Simulation summary

1. SnGe2W3O15 (space group Cm): SevenNet-l3i5 (machine-learned potential) (remark: doubtful: the cell and its end members may not have kept one structure) enthalpy of mixing ΔH_mix from the Cm end members SnWO5 and GeWO5 0.390 meV atom⁻¹